First-principles data

optB88-vdW gives a cadmium dopant on an indium site (Cd_In) in hexagonal In1 La1 Zn1 in P63mc (1 in 8) an electronic density of states near the Fermi level (within about 0.4 eV) of 0.626 states/eV per atom.
r2SCAN+D3(BJ)-ATM+SOC gives a neutral carbon vacancy defect (Vac_C) (site 3 of 5) in triclinic ordered Ta0.5Nb0.5C in P-1 (32-atom cell) an electronic density of states near the Fermi level (within about 0.4 eV) of 0.347 states/eV per atom.
r2SCAN predicts that tetragonal Fe1 Si1 Y1 in P4/nmm has an electronic density of states near the Fermi level (within about 0.4 eV) of 0.773 states/eV per atom.
PBEsol predicts that an iridium dopant on a platinum site (Ir_Pt) (next to 3 Hf, 1 In and 8 Pt) in monoclinic Hf1 In1 Pt4 in P21/m (1 in 16) has an electronic density of states near the Fermi level (within about 0.4 eV) of 0.455 states/eV per atom.